{"compound": "Nb4MoC5", "space_group": "R-3m, no. 166", "method": "r²SCAN", "bulk elastic modulus [GPa]": 318}